When gaseous Mg(NH2)2⁻ (doublet, anion of: diamidomagnesium) is calculated with ωB97X-D3(BJ), the center–ligand internuclear distance R(Mg–N) is 1.956 Å and the angle subtended at Mg by two N atoms is 126 degrees.